Computed values

Q: What does r2SCAN+D4 give for the AlTe3 (100) surface in Ibam, #72?
A: The work function Φ is 5.1 eV.

Q: What does r²SCAN give for the (01-18) surface of Ti4Ge2C3 in R-3m?
A: The work function Φ is 4.1 eV.